| Compound | Space group | Theory | ΔHf [eV per atom] |
|---|---|---|---|
| orthorhombic GaAl2P3 | Immm | HSE06 | -0.24 |